DFT results

Crystal & Symmetry & System & Functional & Result \\
\hline
TaGa$_2$SbO$_8$ & P2/c & carriers: electrons & DFT-HSE06 & electron mass in HSE06, in the lightest direction 0.33 mₑ; electron mass in HSE06, in the heaviest direction 0.87 mₑ; assured density-of-states mass of the electrons in HSE06 0.46 mₑ; complexity factor of the electrons in HSE06 1; assured complexity factor of the electrons in HSE06 1; least vertical distance from the electrons' band to the next, near its edge, in HSE06 0.60 eV \\
Ga$_4$Sb$_2$O$_9$ & Pbam & carriers: electrons & DFT-HSE06 & electron mass in HSE06, in the lightest direction 0.50 mₑ; electron mass in HSE06, in the heaviest direction 1.34 mₑ; assured density-of-states mass of the electrons in HSE06 0.72 mₑ; complexity factor of the electrons in HSE06 1.1; assured complexity factor of the electrons in HSE06 1.1; least vertical distance from the electrons' band to the next, near its edge, in HSE06 0.84 eV \\
vaterite-type YBO$_3$ & C2/c & carriers: electrons & DFT-HSE06 & electron mass in HSE06, in the lightest direction 1.27 mₑ; electron mass in HSE06, in the heaviest direction 3.16 mₑ; assured density-of-states mass of the electrons in HSE06 1.92 mₑ; complexity factor of the electrons in HSE06 1.7; assured complexity factor of the electrons in HSE06 1.1; least vertical distance from the electrons' band to the next, near its edge, in HSE06 0.11 eV \\
GaO$_2$H$_2$F & P-1 & carriers: electrons & DFT-HSE06 & electron mass in HSE06, in the lightest direction 0.41 mₑ; electron mass in HSE06, in the heaviest direction 0.44 mₑ; assured density-of-states mass of the electrons in HSE06 0.42 mₑ; complexity factor of the electrons in HSE06 1; assured complexity factor of the electrons in HSE06 1; least vertical distance from the electrons' band to the next, near its edge, in HSE06, up to 5 eV 4.39 eV \\
Ga$_2$CdMg$_2$BaGe$_2$O$_{10}$F$_2$ & C2 & carriers: electrons & DFT-HSE06 & electron mass in HSE06, in the lightest direction 0.39 mₑ; electron mass in HSE06, in the heaviest direction 0.43 mₑ; assured density-of-states mass of the electrons in HSE06 0.40 mₑ; complexity factor of the electrons in HSE06 1; assured complexity factor of the electrons in HSE06 1; least vertical distance from the electrons' band to the next, near its edge, in HSE06 1.51 eV \\